Computed values

## Cd5MgS4Se2 (space group #8)
PBEsol results
directionally averaged hole effective mass (harmonic mean): 0.339 m_e
shear modulus (VRH average): 16.31 GPa
VRH-averaged elastic modulus E: 44.67 GPa
highest zone-center phonon frequency of the computed cell: 328.6 1/cm
Poisson's ratio (Voigt–Reuss–Hill average): 0.369
polycrystalline P-wave velocity: 4.073 km/s

## InPS3Se (space group #1), +1.5% uniaxial strain parallel to [001]
HSE06 results
calculated lowest direct bandgap: 3.313 eV

## SnCu (space group Cmcm)
r²SCAN results
density: 8.299 g/cc
average nearest-neighbor distance: 2.572 Å
unit-cell parameter a: 3.840 Å
unit-cell parameter b: 9.279 Å
c: 4.093 Å
shortest Sn nearest-neighbor distance: 2.657 Å

## strontium orthoplumbate (space group #64), using the Sr2SnO4 cell parameters
PBEsol results
relative permittivity εr (electronic contribution, averaged over directions): 4.582
long-wavelength refractive index n∞ averaged over polarisation directions: 2.141

## C2CuInTi4 (space group #187)
HSE06 results
calculated Eg: 0.00 eV

## Rh2TaW5 (space group #115)
PBEsol results
average volume per atom: 15.5 Å3/atom

## AsB2Na6P3 (space group #146)
r²SCAN results
ΔHf: -0.46 eV per atom

## Al2AsGa4Sb5 (space group #156)
r²SCAN results
ΔHf: -0.26 eV per atom

## ordered GaTe0.5Se0.5 (space group #187), -1.2% uniaxial strain parallel to [11-20]
HSE06+D3 results
c: 16.69 Å
density: 5.210 g/cc
average nearest-neighbor distance: 2.501 Å
smallest first-neighbour distance of selenium: 2.499 Å
longest Se–X distance (X = first-shell neighbor): 2.511 Å
avg. transverse strain εT: 0.164 %

## ZrWNb2 (space group Fm-3m)
PBEsol results
remark: doubtful: two programs disagree under PBEsol
EPC constant λ: 1.239

## HfNb4 (space group #166)
r²SCAN results
density of states within about 0.2 eV of the Fermi energy: 1.356 states/eV per atom

## ordered In0.5Al1.5Ru (space group #123)
HSE06 results
average volume per atom: 15.0 Å3/atom

## ordered Ge0.75Si0.25 (space group #160), (0001) in-plane biaxial strain of +2%
GW (G0W0@HSE06) results
calculated Eg: 0.79 eV

## AcAgPb2Se4 (space group #139)
SevenNet-l3i5 (machine-learned potential) results
average volume per atom: 29.3 Å3/atom

## YRhAuIn (space group Pmmm)
rev-vdW-DF2 results
ΔHf: -0.59 eV per atom

## InPS (space group #11)
PET-OMAD-S (machine-learned potential) results
ΔHf: -0.30 eV per atom